DFT results

Within optB88-vdW, hafnium zirconium titanium nitride (HfZr₄TiN₆) (space group Cm, monoclinic) (-3.6% biaxial strain in (100), no Poisson relaxation) is found to have a density of states within about 0.4 eV of the Fermi level of 0.284 states/eV per atom. AuFeOTe (space group Cmme, orthorhombic) ((001) biaxial strain, ε = -2.25%) was studied in DFT-PBE (remark: doubtful: the average over energy may be far from the value at the Fermi level itself, and can even change the other way), where its density of states within about 0.4 eV of the Fermi level equals 0.726 states/eV per atom. Within DFT-PBE, Au2CuInSn4 (space group Pmn21) (at 0.5 GPa) is found to have a density of states within about 0.4 eV of the Fermi level of 0.412 states/eV per atom. Within DFT-PBE, Ca₂Si₃C (space group R32, rhombohedral) (-2.4% uniaxial deformation along [11̄00]) is found to have a density of states within about 0.4 eV of the Fermi level of 0.289 states/eV per atom, an energy relative to the unstrained cell of 2.783 meV/atom and a uniaxial stress, positive in tension of -2.066 GPa. Within DFT-PBE, Ta₂Nb₂VMoN₆ (space group P6̄, hexagonal) (+2% uniaxial deformation along [0001]) is found to have a density of states within about 0.4 eV of the Fermi level of 0.369 states/eV per atom. Within DFT-r2SCAN, hafnium tin nitride (Hf₅SnN₆) (space group C2/m, monoclinic) is found to have a density of states within about 0.4 eV of the Fermi level of 0.268 states/eV per atom. Within DFT-PBE, ruthenium vanadium tungsten oxide (RuV₂WO₁₀) (space group Pmn2₁, orthorhombic) (+3% biaxial strain in (001), no Poisson relaxation) (remark: doubtful: the average over energy may be far from the value at the Fermi level itself, and can even change the other way) is found to have a density of states within about 0.4 eV of the Fermi level of 0.276 states/eV per atom. MnFe₂Ni₉ intermetallic (space group P4/mmm, tetragonal) ((001) biaxial strain, ε = +1.5%) was studied in RPBE, where its density of states within about 0.4 eV of the Fermi level equals 0.760 states/eV per atom, its spin polarisation near the Fermi level equals -39.57 % and its largest spin moment on one atom equals 3.208 μB. Pt₂NCl (space group P4₂, tetragonal) (+1.5% biaxial strain in (001), no Poisson relaxation) was studied in DFT-PBE, where its density of states within about 0.4 eV of the Fermi level equals 0.622 states/eV per atom, its energy relative to the unstrained cell equals 3.148 meV/atom and its mean in-plane stress, positive in tension equals 1.809 GPa. VW2MoS8 (space group P3m1) was studied in PBE+D3(BJ), where its density of states within about 0.4 eV of the Fermi level equals 0.157 states/eV per atom, its spin polarisation near the Fermi level equals -22.48 % and its largest spin moment on one atom equals 0.727 μB. pyrite-type PdSe₂ (P = 3 GPa) was studied in DFT-PBE, where its density of states within about 0.4 eV of the Fermi level equals 0.554 states/eV per atom. Within SCAN, lithium osmium palladium oxide (Li₃Os₃PdO₈) (space group R3̄m, rhombohedral) is found to have a density of states within about 0.4 eV of the Fermi level of 0.277 states/eV per atom, a spin polarisation near the Fermi level of -90.33 % and a largest spin moment on one atom of 1.112 μB.